compound  space group  case  functional  density of states within about 0.2 eV of the Fermi energy [states/eV per atom]
Pt2Mo-type VNi2  Immm  (001) surface, 11.3 Å film  DFT-LDA  1.167